Calculated properties

A surface Ru atom (bonded to 9 Ru, and to W of the adsorbate; level with the adsorbate-free surface's top heavy atom; one of 2 alike) beside the adsorbed product of the step W(CO)5* → W(CO)4* + CO* (earlier: W(CO)6 dissociates at its bond to CO) on bare Ru(0001) (coverage 0.99 per nm²) was studied in PBEsol ΔSCF on r²SCAN+rVV10 geometries (remark: its lab check passed, but had no case like this; the product may have lower forms), where its Ru 3d5/2 XPS peak position on a Fermi-referenced binding-energy scale calibrated with one measured line equals 279.61 eV and its binding energy offset of the ruthenium 3d5/2 photoemission peak from the substrate's own peak equals -0.38 eV.
Within PBEsol + Boltzmann transport with a constant relaxation time, orthorhombic LaIrIn2 (Cmcm, no. 63) (relaxed using the r2SCAN functional, a the shortest axis and b the longest) (remark: the same calculation in r2SCAN missed its lab check on Hall coefficients for a constant mean free path; the mean Hall coefficient's sign depends on the scattering that is assumed) is found to have an ordinary Hall coefficient R_0 at 295 K in a weak field parallel to a (negative for electron-like carriers) of -2.29 ×10⁻¹⁰ m³/C, a weak-field ordinary Hall coefficient at 295 K with the magnetic field along the b axis of 2.45 ×10⁻¹⁰ m³/C, a low-field ordinary Hall coefficient R_H at 295 K for B ∥ c of 0.388 ×10⁻¹⁰ m³/C and a low-field ordinary Hall constant at 295 K, averaged over field directions (positive if hole-like) of 0.180 ×10⁻¹⁰ m³/C.
Within ωB97M-V//ωB97X-D3(BJ), the gas-phase dissociative electron attachment e⁻ + AlH(NMe3) → Al(NMe3) + H⁻ (remark: not checked against measurements) is found to have a thermochemical threshold at 0 K of 2.46 eV.
Within ωB97X-D3(BJ), gaseous SiH2(OMe2)⁻ (doublet, in loosely held pieces, anion of: (dimethyl ether)dihydridosilicon) is found to have a Hirshfeld charge q(Si) of -0.55 e and a Hirshfeld spin on Si of 0.89.